Computed values

When randomly located iridium vacancy defects (V_Ir) in iridium monosilicide (space group #62) (concentration 6% on the iridium sublattice, 3.0 per 100 sites overall) is calculated with LDA on PBEsol geometries, the DOS at EF is 0.33 states/(eV atom).
We ran PBEsol + non-self-consistent spin-orbit coupling on rescaled r2SCAN geometries on an unsupported Ø 0.57 nm nanowire with [110] axial orientation, made of rhodium aluminide (space group #221) (wire stoichiometry Al4Rh4, 8 atoms in the 1D unit cell) and found that its DOS at EF is 0.449 states/(eV atom).
When an unsupported (110) film with a thickness of 3.96 nm, made of copper dialuminide (space group #140) (37 atomic planes, both surfaces truncated at the Al plane 1.35 Å above the next Al plane) is calculated with RPBE on rescaled r2SCAN geometries, the DOS at EF is 0.363 states/(eV atom).
When an unsupported Ø 1.14 nm nanowire with [2-1-10] axial orientation, made of tantalum(III) nitride (space group #187) (wire stoichiometry Ta14N14, 28 atoms in the 1D unit cell) is calculated with PBEsol on rescaled r2SCAN geometries, the DOS at EF is 0.297 states/(eV atom).
We ran LDA on PBEsol geometries on randomly placed Si atoms on Hf sites in HfN (space group Fm-3m) (2.9 per 100 lattice sites, or 6% of the Hf sites) and found that its DOS at EF is 0.29 states/(eV atom).
We ran r²SCAN on an unsupported (110) film with a thickness of 1.9 nm, made of ruthenium monoaluminide (space group #221) (slab of 9 atomic layers, ordered O adlayer (7.9 atoms/nm²) on the top surface) (remark: magnetic here, unlike the bulk, perhaps spuriously; functionals differ widely on its moments) and found that its N(EF) per atom of the conductor is 0.747 states/(eV atom).
We ran GGA-PBEsol on a random distribution of C on the N sublattice of titanium(III) nitride (space group #225) (concentration 24% on the nitrogen sublattice, 12.0 per 100 sites overall) and found that its DOS at EF is 0.37 states/(eV atom).
When an unsupported (0001) film with a thickness of 0.8 nm, made of molybdenum monophosphide (space group #187) (5-atomic-layer slab, Mo termination on both surfaces, ordered N overlayer adsorbed on the upper one at a coverage of 5.5 atoms/nm²) is calculated with RPBE on rescaled r2SCAN geometries, the N(EF) per atom of the conductor is 0.769 states/(eV atom).
We ran LDA on PBEsol geometries on randomly distributed H interstitials in tungsten silicide (space group #139) (N_defects/N_sites = 12.2/100) and found that its DOS at EF is 0.22 states/(eV atom).
We ran r2SCAN on PBEsol geometries on atomic site-swapping disorder in moly disilicide (space group #139) (long-range order parameter S = 0.76, with 1 fully ordered and 0 fully disordered) (remark: run without spin, though such a defect may be magnetic) and found that its DOS at EF is 0.26 states/(eV atom) and its E − E_perfect per atom is 0.310 eV/atom.
We ran PBEsol on rescaled r2SCAN geometries on an unsupported Ø 1.32 nm nanowire with [110] axial orientation, made of metallic silver (space group #225) (23 atoms per unit cell) and found that its DOS at EF is 0.274 states/(eV atom).
We ran r2SCAN on PBEsol geometries on the amorphous phase of RuSi (formed by rapid cooling of the melt) (remark: a learned potential made the glass) and found that its DOS at EF is 0.40 states/(eV atom) and its energy above the Pm-3m crystal is 0.248 eV/atom.